Calculated properties

Crystal; Space group; Case; Theory; Remark; Result
pristine copper (111) substrate; -; "C atom (bonded to 2 H and 2 C; one of 4 alike) of intact adsorbed HexSH, adsorption density 0.67 nm⁻²"; PBEsol ΔSCF on r2SCAN+rVV10 geometries; its lab check passed, but had no case like this; core-level C 1s binding energy (from the Fermi level, calibrated to one measured line) 284.48 eV
the reaction Mo((CH3)3CN)2Cl* + Al(CH3)3Cl* → Mo((CH3)3CN)2(CH3)Cl* + Al(CH3)2Cl* on Mo(110); -; -; rev-vdW-DF2; "this method puts whole depositions too far uphill; a pose with a barely broken bond is lower; a ligand is bound by another atom than usual"; reaction energy (each species adsorbed separately) -1.01 eV
vitreous TeO2; -; reaction Te-O + HF → Te-F + H-O of one molecule with one Te-O bond, for one 1.89 Å Te–O bond chosen for its low-energy transition state, attacked Te coordinated by 4 O, leaving O by 2 Te, Te–O–Te angle 107°; PBE0-D3(BJ) on r2SCAN+rVV10 geometries; "barely checked against measurements; a learned potential made the glass; probably about 0.2 eV too low, to judge by coupled cluster on molecules; the highest of 3 saddles"; "transition-state energy (relative to the free gas and the empty glass) -0.14 eV; activation barrier (from the molecule's lowest state beside the bond) 0.61 eV"
the gas-phase protolysis PtHCl(CO)2 + H2 → PtH2(CO)2 + HCl; -; -; CCSD(T)//ωB97X-D3(BJ); "the same calculation in ωB97M-V missed its lab check on activation energies; its basis overbinds saddles with such heavy atoms, so the barrier is probably too low"; activation enthalpy at 298 K (from separated reactants, singlet path) 125.9 kJ/mol
CH3CH(CH3)CH3 adsorbate on Al/Cu-terminated η2-CuAl(001) slab (axes b < c < a); -; -; RPBE//rev-vdW-DF2; the same calculation in rev-vdW-DF2 missed its lab check; "adsorption energy (negative if bound) 0.17 eV; formation energy (against CH4(g) and H2(g)) 2.54 eV"
fluorinated (-111) facet of m-HfO2 carrying 18.3 F per nm²; -; one impact of a neutral 50 eV Xe atom, projectile launched perpendicular to the surface, aimed to miss fluorine at height 1.0 Å by 1.14 Å and hafnium at depth 0.5 Å by 1.30 Å, 0 K substrate, negative depths lie above the highest host atom; r2SCAN molecular dynamics; one trajectory, not a mean; "kinetic energy of the slab (at 49.6 fs) 13.37 eV; kinetic energy of the slab (at 53.7 fs) 16.88 eV; kinetic energy of the slab (at 113.8 fs) 18.82 eV; kinetic energy of the slab (at 221.5 fs) 14.36 eV; kinetic energy of the slab (at 310.7 fs) 14.25 eV; kinetic energy of the slab (at 370.5 fs) 14.46 eV"
dimer-reconstructed Si(100)-(2×1) surface with each dimer atom capped by one Cl; -; etch step F(g) → F (on its neighbour Si), with the surface's Si-Si (the named bond) parted (the first reaction of F• near the Si-Si dimer bond of (*Si)2(*SiCl)SiCl), lateral cell area of 1.18 nm²; RPBE//r2SCAN+rVV10; "r2SCAN+rVV10 missed its lab check on barriers; a barrierless path may exist; a lower path may exist; another bond may react more easily; its electronic state is in doubt; semilocal DFT tends to lower or remove radicals' barriers; the etchant has already bound at the start; the saddle covers only part of the step; the saddle may be that of another motion"; reverse barrier 1.00 eV
pseudomorphic Al0.25Ga0.75N on GaN(0001); -; "N atom (bonded to 4 Ga at 1.94 to 1.96 Å; 3.2 Å from the defect's centre; 3.5 Å into the GaN from the interface at the N face (000-1) of GaN) at an N vacancy (charge 0; spin moment 1 μB; 3.6 Å into the GaN from the interface at the N face (000-1) of GaN) in a stack"; PBEsol ΔSCF on HSE06 geometries; "atoms' shifts narrowly missed their lab check; one small model of the interface; the alloy is an ordered stand-in"; "initial-state part of the N 1s shift (relative to the mean line inside the GaN without the defect) 0.01 eV; final-state (screening) part of the N 1s shift (relative to the mean line inside the GaN without the defect) -0.15 eV"
Y+Mo co-substituted HfO2 with the tetragonal P42/nmc structure (cation-site fractions: 12.5% Y, 6.25% Mo); -; relaxed lattice parameters and positions (zero stress), one Hf26Y4Mo2O64 SQS, no configurational averaging; HSE06 on r2SCAN+rVV10 geometries; "not checked against measurements; the tetragonal cell is distorted, and is tetragonal only on average"; "highest filled level relative to the polar Pca21 phase's (aligned at the anions) -0.07 eV; lowest empty level relative to the polar Pca21 phase's (aligned at the anions) 0.53 eV"
Mn replacing Si at the coincidence-lattice interface between Si-terminated CoSi2(111) and N-terminated TaN(0001) in the WC structure; -; solute coverage 1 atom per 0.86 nm², 7:12 coincidence cell, 10.9° rotation, TaN strained -2.2% and -2.2%; r2SCAN; "this method missed its lab check; an idealized interface, with no sites tried inside the TaN; a lower structure may exist; the clean interface may be only metastable; the conductor would break within itself first; the fracture surfaces are metastable"; "Rice-Wang change in the work of separation per solute atom (negative if embrittling) (solute on the CoSi2 fracture surface) 0.13 eV; change in the work of separation per area (solute on the CoSi2 fracture surface) 0.02 J/m²"
wurtzite AlN; P63mc; Os on Al's site, charge -1, spin 1, about C3v symmetry, nucleus: Al with 4 N at 1.87 to 1.93 Å, 3.27 Å from the atom with the most spin, mean of 3 alike; HSE06; -; "quadrupole coupling eQVzz/h of ²⁷Al 4.85 MHz; field-gradient asymmetry η 0.71; net spin on the atom (in its Voronoi cell) 0.004 electrons; net s spin on the atom (in its PAW sphere) 0.001 electrons; net p spin on the atom (in its PAW sphere) 0.001 electrons"
amorphous-phase Ga2O3; -; "O atom (bonded to 3 Ga; 3.40 Å from the defect) at an O vacancy holding one H (charge -1; as H on metal; the missing O was bonded to 3 Ga; nearest metals Ga at 1.9 Å, Ga at 1.9 Å, Ga at 2.0 Å, Ga at 2.6 Å and Ga at 3.2 Å)"; LAK on r2SCAN geometries; "such values missed their lab check; a learned potential made the glass; metals trap two of the electrons"; quadrupole coupling C_Q of ¹⁷O 4.73 MHz